Task: estimate the HSE06 result for Bi1 Nb3 Ta2 (#38).
Answer: computed band gap 0.0 eV

Q: What does LDA give for Pt3 Si2 (#164)?
A: The density of states within about 0.2 eV of the Fermi energy is 0.370 states/eV per atom.